| Compound | Symmetry | Case | Method | Remark | Result |
|---|---|---|---|---|---|
| amorphous 3:2:1 indium-gallium-zinc oxide | - | O atom (neighbours Ga at 1.88 Å (which has 4 O), Zn at 1.97 Å (4 O), In at 2.05 Å (5 O); 2.72 Å from the defect) at an O vacancy (charge 0; the missing O was bonded to 1 In and 2 Ga; nearest metals Ga at 1.5 Å, In at 1.9 Å, Ga at 2.2 Å, Ga at 3.4 Å and Ga at 3.5 Å), broadening of 1 eV, energy axis shifted so the ZnO peak matches experiment | r2SCAN with half a core hole | such values missed their lab check; a learned potential made the glass | O K-edge absorption onset at a cross section of 0.25 Mb 531.57 eV; centre of gravity of the oxygen K-edge X-ray absorption spectrum over 528–548 eV 538.74 eV; O K-edge XAS peak position (1st of 3 peaks) 534.6 eV; position of the 2nd of 3 oxygen K-edge absorption peaks 536.7 eV; energy position of peak 3 of 3 in the O K-edge absorption spectrum 545.8 eV |
| originally bare (1-102) face of alpha-Al2O3 with 4.1 oxygen atoms removed per square nanometer and 2 F put in place of each | - | removal of one surface atom as AlF3(g), lateral cell area of 1.22 nm² | rev-vdW-DF2//r2SCAN+rVV10 | not checked against measurements; a rebuilt layer, which a real surface needn't reach; an upper bound | lowest-energy removal cost among the sites examined, any ligands taken off the surface 4.05 eV |
| the reaction HCN* → CH* + N* on Si/Ti-terminated Ti5Si3(0001) | - | - | r2SCAN+rVV10//rev-vdW-DF2 | the same calculation in rev-vdW-DF2 missed its lab check; run without spin, with rev-vdW-DF2's change with spin added; the program warned about an electronic state | activation barrier relative to the adsorbed reactant 1.64 eV; TS energy vs. gas-phase reactant -2.79 eV |
| the reactant complex of the gas-phase ligand exchange WOF4 + Al(N(CH3)2)3 → WO(N(CH3)2)F3 + Al(N(CH3)2)2F | - | singlet | PBE0-D3(BJ)//ωB97X-D3(BJ) | not checked against measurements | H(298 K) − ΣH(free reactants, 298 K) -132.2 kJ/mol |
| diamond (C) | - | O-vacancy complex, lowest-energy configuration for each charge state | DFT-HSE06 | the spin is unsure | change in defect formation energy at -1.5% volumetric strain under hydrostatic deformation, charge state -1, Fermi level at the VBM 93 meV; change in defect formation energy at +1.5% volumetric strain under hydrostatic deformation, charge state -1, Fermi level at the VBM -104 meV; formation energy shift for q = -1 at EF = EV under -2% in-plane biaxial strain on (001), energetically preferred orientation -178 meV; formation energy shift for q = -1 at EF = EV under +2% in-plane biaxial strain on (001), energetically preferred orientation -657 meV; formation enthalpy change of the defect in charge state -1 with uniaxial loading along [110] to -1% strain, preferred orientation, Fermi energy at the valence-band edge -136 meV; formation enthalpy change of the defect in charge state -1 with uniaxial loading along [110] to +1% strain, preferred orientation, Fermi energy at the valence-band edge -205 meV |
| monoclinic HfO2 | P21/c, #14 | F interstitial next to Ca on the Hf site, M_tot = 1 μ_B at q = -2, M_tot = 0 μ_B at q = -3, metastable state at q = -2 | DD-r2SCAN | one charge is never the lowest (negative U); such values missed their lab check | Eem for electron capture at q = -2 (vertical, if radiative) 2.48 eV; vertical photoionisation energy for electron release from charge state -3 5.79 eV |
| bare Cu(100) | - | ordered monolayer of the phosphonic acid C11H26NO3P (R-PO(OH)2 → RPO3H* + ½ H2, R = 11-aminoundecyl), 3.94 molecules per nm², 1 per cell | BEEF-vdW on rev-vdW-DF2 geometries | not checked against measurements | SAM formation energy per molecule vs the unfunctionalized surface and gas-phase precursor (negative if exothermic) -1.93 eV; surface work function prior to functionalisation 4.77 eV |
| 4H-SiC | P63mc, #186 | Pd on the Si site, 4H polytype, charge +1, spin 1/2, on the hexagonal site of Si, about C3v symmetry, nucleus: Si with 4 C at 1.86 to 1.88 Å, 1.86 Å from the atom with the most spin, mean of 3 alike | PBEsol on HSE06 geometries | - | Voronoi spin population of the atom 0.011 electrons |
| gaseous ZrCl3(OAc) | - | name: (acetato)trichlorozirconium | binary-encounter-Bethe (BEB) theory on G0W0 levels//ωB97X-D3(BJ) | not checked against measurements | peak total electron-impact ionisation cross-section 21.4 Å²; electron energy at the peak of the ionisation cross section 77 eV |
| bare GaP(110) | - | etch step (*P)2(*PBr)GaBr → the surface without it + GaBr(g) (GaBr leaving; once the site has reacted with 1 Br2), 1.25 nm² cell | HSE06-D3(BJ)//r2SCAN+rVV10 | not checked against measurements; a spin crossing wasn't calculated; a structure isn't fully relaxed; it's only for a move to another site; its electronic state is in doubt; the saddle may be that of another motion | activation energy 3.24 eV; reverse reaction barrier with the products still adsorbed 1.29 eV |
| the aqueous cleavage of the Si-O bond of Si(OH)2-O in the ring Si(OH)2O(SiH2O)4 (a cluster model of SiO2) by HF with HCl | - | 3 further explicit waters, etchant at 1 mol/L, its parts already together, associative path | ωB97M-V/SMD//B3LYP-D4 | this method missed its lab check | complexation free energy at 25 °C (reactant complex minus separated reactants) 14.9 kJ/mol; G_rel of the Si–F bond-forming, H-transfer transition state TS1 (25 °C, zero at separated reactants) 55.8 kJ/mol; relative Gibbs energy of intermediate 1 (adduct, 25 °C, separated reactants = 0) 42.6 kJ/mol; free energy of intermediate 2 (an adduct) with respect to the isolated reactants at 25 °C 33.0 kJ/mol; Gibbs free energy of TS3 (Si-O bond cleavage) relative to the separated reactants at 25 °C 36.1 kJ/mol; ΔG(separated reactants → product complex) at 25 °C 0.8 kJ/mol |
| gas-phase formation of TaH2(CH3)3 and BH2Cl from TaH(CH3)3Cl and BH3 via ligand exchange | - | - | CCSD(T)//ωB97X-D3(BJ) | not checked against measurements | ΔH_rxn at 298 K 86.4 kJ/mol |
| aqueous Al(NH2)2(NH3)-NHAl(NH2)2(NH3) + HF + H3O⁺ reaction (Al–N cleavage, AlN cluster model) | - | extra explicit H2O: 3, etchant: 1 mol/L, preassociated, pathway: metal binds incoming ligand first | PBE0-D3(BJ)/SMD//B3LYP-D4 | this method missed its lab check; the metal has fewer neighbors than in many solids, so may react far more easily than its film; the metal may hold too few waters; ωB97M-V's barriers on metals are below measured ones; forms with a further bridge, which can be much lower, were left out | overall free-energy barrier ΔG‡ (25 °C, largest climb from the reactants or any earlier minimum) 70.5 kJ/mol; log10 of the per-bond transition state theory rate in s⁻¹ at 25 °C with 1 M preformed etchant complex 0.5 |
| reaction Ni(CH3N(CH3)CH2C(CH3)O)(dmap)* → Ni(dmap)* + CH3N(CH3)CH2C(CH3)O* on Ni/Si-terminated NiSi(010) (axes b < a < c) | - | dmap: 1-dimethylamino-2-propoxide | harmonic transition-state theory on optB88-vdW//rev-vdW-DF2 | the same calculation in rev-vdW-DF2 missed its lab check on barriers; the saddle has no imaginary mode on a rigid slab; the surface itself rearranges; an earlier saddle may be higher | lg(k_fwd/s⁻¹) at 200 °C 8.8; lg(k_fwd/s⁻¹) at 300 °C 9.7; lg(k_fwd/s⁻¹) at 400 °C 10.3; 300 °C reverse rate constant per site at unit coverages, log10(k/s⁻¹) -7.8 |
| ScAl | Pm-3m, #221 | suspended 1 nm diameter [111]-oriented nanowire, 24-atom Al12Sc12 repeat unit | PBEsol on rescaled r2SCAN geometries | partly reconstructed from the ideal cut | N(EF) 1.01 states/(eV atom) |
| hydroxylated wurtzite ZnO(0001), with 5.6 bridging OH per nm² | - | C atom (in C3H9Sn; bonded to 3 H and Sn; one of 3 alike) of the adsorbed product of the step O-H* + SnMe4 → O-SnMe3* + CH4, coverage 0.92 per nm² | PBEsol ΔSCF on r2SCAN+rVV10 geometries | not checked against measurements; the slab has an unscreened polarization field; the product may have lower forms | core-level C 1s binding-energy shift (relative to C bonded to 3 H and Sn in gaseous SnMe4) -1.39 eV |
| silicon (100) surface in the 2×1 reconstruction with one fluorine atom bonded to each dimer atom | - | surface Si atom (bonded to F and 2 Si, and to F of the adsorbate; 1.5 Å below the adsorbate-free surface's top heavy atom; one of 2 alike) beside reacted SF6 (split into F4S (with no bond to the surface) and 2 × F (on Si)), areal coverage of 0.85 per square nanometer | HSE06 ΔSCF on r2SCAN+rVV10 geometries | its lab check passed, but had no case like this; other products may be lower | EB(Si 2p3/2) (adsorbate-free surface E_vac = 0, calibrated to one experimental line) 107.93 eV; silicon 2p3/2 core-electron binding energy shift (ΔCEBE) from the same level in the substrate 2.21 eV |
| 7-cation-layer free-standing (0001) slab of hexagonal wurtzite AlN (P63mc) | - | 2×2 supercell, 3 OH⁻ added on the face P points toward and 3 H⁺ on the opposite face, 1 substitutional Y_Al per 33 Å² in the middle layers | LDA on r2SCAN+rVV10 geometries | not checked against measurements; sensitive to the arrangement of H; its sign can depend on which middle layer the dopants took | doping-induced shift of the vacuum level at the positive polar face relative to that at the negative polar face -0.17 eV |
| P diffusion along the coincidence interface of Ru(0001) with Si-terminated 3C-SiC(111) | - | matched at 4:3 surface cells, rotated by 30°, SiC strained by 1.4% and 1.4% | RPBE | the same calculation in r2SCAN missed its lab check; an idealized interface | Em(P_Ru–V_Ru) along [2-1-10] 0.97 eV; Em(P_Ru–V_Ru) along [01-10] 0.97 eV; barrier to phosphorus migration by an interstitial or interstitialcy mechanism along [2-1-10] 0.79 eV; barrier to phosphorus migration by an interstitial or interstitialcy mechanism along [01-10] 0.79 eV |
| GaAs | - | Pt interstitial, N↑ − N↓ equivalent to 1 μB at q = +1 and 0 μB at q = 0 | HISS | this method missed its lab check | (+1/0) level relative to the valence band maximum 0.38 eV; (+1/0) level's depth below the conduction band minimum 1.34 eV |
| amorphous 4:1:1 indium-gallium-zinc oxide | - | O atom (bonded to 1 In, 1 Ga and 1 Zn; to 1 In, 1 Ga and 2 Zn without the defect; 3.44 Å from the defect) at interstitial H (charge -1; as H on metal; nearest metals Zn at 1.6 Å, In at 2.4 Å, Ga at 2.9 Å, In at 3.0 Å and In at 3.0 Å) | HSE06 on r2SCAN geometries | such values missed their lab check; a learned potential made the glass; usually not the lowest form at this charge | electric quadrupole coupling constant C_Q of the O-17 nucleus 4.21 MHz |
| amorphous In-Ga-Zn oxide (In:Ga:Zn = 3:1:1) | - | In atom (bonded to 5 O; 3.85 Å from the defect) at an O vacancy holding one H (charge -1; as H on metal; the missing O was bonded to 2 In, 1 Ga and 1 Zn; nearest metals Zn at 2.0 Å, Ga at 2.1 Å, In at 2.3 Å, In at 2.5 Å and In at 3.2 Å) | HSE06 on r2SCAN geometries | such values missed their lab check, which had only other elements; a learned potential made the glass; it may ionize in a larger cell; metals trap two of the electrons, and in HSE06 such forms are almost never as stable as charge +1 | quadrupole coupling constant C_Q of ¹¹⁵In -328 MHz |
| the aqueous cleavage of the Ti-O bond of Ti(OH)3-OTi(OH)3 (a cluster model of TiO2) by acid hydrolysis with H3O⁺ | - | 3 further explicit waters, etchant at 1 mol/L, hydrolysis | ωB97M-V/C-PCM//B3LYP-D4 | this method missed its lab check; includes the metal's uptake of water; the metal may hold too few waters; forms with a further bridge, which can be much lower, were left out | complexation free energy at 25 °C (reactant complex minus separated reactants) -29.3 kJ/mol; Gibbs energy of activation Δ‡G from separated reactants (titanium–oxygen bond cleavage, T = 25 °C) 19.6 kJ/mol; ΔG(separated reactants → product complex) at 25 °C -7.4 kJ/mol |
| product complex of the gas-phase abstraction Co(acac)2 + O → Co(CH3C(O)CHC(CH2)O)(acac) + OH | - | sextet; acac: acetylacetonate | ωB97M-V//ωB97X-D3(BJ) | not checked against measurements | H(298 K) − ΣH(free reactants, 298 K) -152.4 kJ/mol |
| amorphous In-Zn mixed oxide with a molar In-to-Zn ratio of 5:1 | - | O atom (neighbours In at 2.15 Å (which has 6 O), In at 2.16 Å (5 O), In at 2.18 Å (6 O), In at 2.31 Å (5 O); 2.44 Å from the defect) at an O vacancy holding one H (charge +1; as H on metal; the missing O was bonded to 4 In; nearest metals In at 2.1 Å, In at 2.2 Å, In at 2.2 Å, In at 2.4 Å and In at 3.8 Å) | HSE06 on r2SCAN geometries | such values missed their lab check; a learned potential made the glass; includes a lasting rearrangement of the glass | electric quadrupole coupling constant C_Q of the O-17 nucleus 2.42 MHz; EFG asymmetry parameter η 0.30 |
| gaseous Ni(OH) | - | name: hydroxonickel | G0W0@ωB97X-D3(BJ)//ωB97X-D3(BJ) | not checked against measurements | binding energy of the occupied level numbered 13 from the HOMO, degenerate sets counted once 28.8 eV |
| perovskite SrZrO3 with 1 Zr replaced by Y and 1 O by F in a supercell of 8 formula units | - | 0 K clamped monodomain response, lowest-energy atomic arrangement found, zero-stress geometry in P1, axes apc ≤ bpc ≤ cpc | DFT (LDA) | not checked against measurements; the cell is polar, so this may be a frozen ferroelectric's response | effective dielectric constant along the a axis over a ±1 MV/cm field range 34.8; induced polarization P_ind (1 MV/cm, E ∥ a, stiffer sense) 2.99 μC/cm2; energy stored per unit volume at 1 MV/cm along a, in the less easily polarised sense 1.49 J/cm³; electric-field-induced polarisation at 1 MV/cm along the softer of the ±a directions 3.00 μC/cm2; dielectric energy density under 1 MV/cm applied in the more polarizable sense along a 1.50 J/cm³ |
| beta-Ga2O3 | C2/m, #12 | missing Ga atom next to Hf on the Ga site, Ga sites with 4 O ligands, mean bond length 1.84 Å, and 4 O ligands, mean bond length 1.84 Å, net spin moment 1 μB when the charge is -1 and 0 μB when it is -2, metastable geometry at charge -1 | DFT-HSE06 | it has rearranged away from the named sites; one charge is never the lowest (negative U); such values missed their lab check | lattice relaxation energy in charge state -1, starting from the relaxed structure of charge state -2 1.08 eV; Huang–Rhys factor in charge state -1, starting from the geometry of charge state -2 28; effective phonon frequency ħΩ for charge state -1 in the -1/-2 configuration coordinate diagram 33 meV; lattice relaxation energy in charge state -2, starting from the relaxed structure of charge state -1 1.35 eV; Huang–Rhys factor in charge state -2, starting from the geometry of charge state -1 32; effective phonon frequency ħΩ for charge state -2 in the -1/-2 configuration coordinate diagram 37 meV |
| V_O in amorphous In-Ga-Zn-O (In:Ga:Zn = 2:1:1 at. ratio) | - | average of 3 sites, O surrounded by 2 In + 1 Ga | DFT-HSE06 | a learned potential made the glass; not checked against measurements; the RPA puts such levels lower in energy; some of its traps are shallow in r2SCAN, and may ionise in a larger cell | (+2/0) level's depth below the conduction band minimum -0.14 eV; EC − ε(+2/0) after any downhill hop in each charge state -0.48 eV |
| Cu segregant at the Σ3 (111)[1-10] STGB in bcc Ta | - | 1 solute atom per 0.76 nm² | DFT-r2SCAN | not checked against measurements; the host has moments that may be an artifact | ΔE_seg,FS from substitutional bulk Ta, minimum-energy site on either fracture surface, negative if bound -1.34 eV |
| fluorine-terminated m-HfO2(-111) with a F surface density of 18.3 nm⁻² | - | reaction HfH2* + F* + H2(g) → HfH3* + HF(g) at a top Hf atom (originally bonded to 6 F; already out on the surface, 6.3 Å from its lattice site), with surface reconstruction, 1.31 nm² surface cell | ωB97M-V//r2SCAN+rVV10 | not checked against measurements; includes a rearrangement of the surface; the surface has many rebuilt forms, and lower ones may exist; the surface is metastable, as it has a lower form | ΔE_uptake of the ligand 1.73 eV |
| zinc-blende Si0.5Ge0.5 | - | Cd on the Si site, an ordered alloy, charge -1, spin 1/2, about Cs symmetry, nucleus: Si with 4 Ge at 2.40 Å, 5.95 Å from the atom with the most spin, mean of 2 alike | DFT-HSE06 | sensitive to the k-mesh; the isotropic part lacks core polarization | ²⁹Si isotropic hyperfine coupling constant -7.71 MHz; ²⁹Si anisotropic HFCC A_aniso (A∥ = A_iso + 2A_aniso) -2.23 MHz |